formula, symmetry, system, method, remark, formation energy from the elements [eV/atom], expt.
B2CaS4, "Cccm, no. 66", -, DFT-r2SCAN, -, -1.07, -
FeRuTaTl, "F-43m, no. 216", -, DFT-r2SCAN, -, 0.25, -
Nb3SnTe6, "P6322, no. 182", -, DFT-r2SCAN, -, -0.47, -
Co2Ta, "Fd-3m, no. 227", spins ferromagnetic, DFT-PBEsol, -, -0.26, -
IrSiZr, "P-62m, no. 189", -, DFT-r2SCAN, -, -1.17, -
O3PbPt, "Cmcm, no. 63", -, DFT (LDA), doubtful: it includes the strain energy of another functional's geometry, -1.06, -
Bi2S4Sb, "Imma, no. 74", -, DFT-r2SCAN, -, -0.25, -
Be2SnPbBi4, I-4, -, PET-OMAD-S (machine-learned potential), -, 0.23, -
Au2Rh7, "P-31m, no. 162", -, RPA@r²SCAN, doubtful: it includes the strain energy of another functional's geometry, 0.12, -
C7Ge8Pb, "P3m1, no. 156", -, rev-vdW-DF2, -, 0.79, -
AgCu4Ru3, "Cm, no. 8", -, DFT-r2SCAN, -, 0.30, -
HfIrAu, Cmcm, -, DFT-PBEsol, -, -0.60, -
Co3Nb, "R-3m, no. 166", -, MACE-MPA-0 (machine-learned potential), -, -0.15, Co3Nb (phase not stated): formation enthalpy -14.1 kcal/mol (298 K)
Cd4MgSTe4, "Cm, no. 8", -, DFT (LDA), doubtful: it includes the strain energy of another functional's geometry, -0.50, -
Hf3S5Se3Ti, "P3m1, no. 156", -, rev-vdW-DF2, -, -1.53, -
AuCu2Pd6Sn3, "Pmmm, no. 47", -, BEEF-vdW, -, -0.35, -